Au3In (space group Pmmn), (100) surface, 7.1 Å film / PBEsol / work function: 4.87 eV
CuZnSSe (space group P3m1), (11-20) surface plane, 5.7 Å film / PBE / work function: 5.63 eV